{"compound": "I-42m Zr3GeO8(101) on top of P6_3/mmc BaNiO3(10-10)", "method": "r²SCAN+rVV10 with HSE06 band edges", "valence-band offset (film minus the substrate) [eV]": 0.548, "conduction-band offset (film minus the substrate) [eV]": 3.07}
{"compound": "P4_2/mnm TiO2(110)/I4_1/amd HfSiO4(101) stack, lattice match 3", "method": "r²SCAN+rVV10", "ideal work of separation [J/m^2]": 0.888, "minimum atom–atom distance between film and substrate [Å]": 1.89, "interface dipole potential [eV]": 0.607}
{"compound": "1L-WSe2 on an Ag(111) electrode", "method": "r²SCAN+rVV10", "Wad (unrelaxed) [J/m^2]": 0.624, "interfacial separation d_int [Å]": 2.85, "work function Φ of the contact [eV]": 4.56, "vacuum level shift on adding the 2D layer [eV]": -0.547}
{"compound": "Co1 Fe2 Mn3 Ni3", "space_group": "Cmmm", "method": "DFT-r2SCAN", "formation energy per atom [eV/atom]": -0.23}
{"compound": "CdS(000-1) with a TiAl overlayer", "method": "r²SCAN with HSE06 band edges", "remark": "this method failed a lab check: a barrier's change between two contacts on one III–V crystal; this method failed a lab check: a barrier's change between two nitrides or other such compounds on Si or Ge", "φBn [eV]": 0.186, "φBp [eV]": 1.98}
{"compound": "SiH/Sb2Te3 van der Waals heterostructure", "method": "r²SCAN+rVV10", "interlayer binding energy [meV/Å^2]": 8.68, "interface spacing [Å]": 2.89, "interface dipole energy [eV]": -0.0227}
{"compound": "Pnma CaTiO3(001) on top of F-43m AlP(110)", "method": "r²SCAN+rVV10 with HSE06 band edges", "valence-band offset (film minus the substrate) [eV]": -3.28, "conduction-band offset (film minus the substrate) [eV]": -1.62}
{"compound": "Cmc2_1 MoP2(010)/P6_3mc AlN(10-10) stack", "method": "r²SCAN+rVV10", "minimum atom–atom distance between film and substrate [Å]": 1.74, "interface dipole potential [eV]": 2.04}
{"compound": "I4/mmm TiAl3(112)/4H SiC(11-20) stack", "method": "r²SCAN+rVV10", "remark": "this method failed a lab check: work of separation", "ideal work of separation [J/m^2]": 3.00}
{"compound": "Ni(001) on Ca-ended CaSnO3(010) (orthorhombic perovskite structure)", "method": "r²SCAN+rVV10 with HSE06 band edges", "φBn [eV]": 0.628}
{"compound": "Fm-3m CaSe(100)/R-3m KDyS2(10-14) stack", "method": "r²SCAN+rVV10", "ideal work of separation [J/m^2]": 1.05, "minimum atom–atom distance between film and substrate [Å]": 2.82, "interface dipole potential [eV]": 0.271}
{"compound": "YMg2N2", "space_group": "P-3m1", "method": "vdW-DF-cx", "formation energy per atom [eV/atom]": -0.92}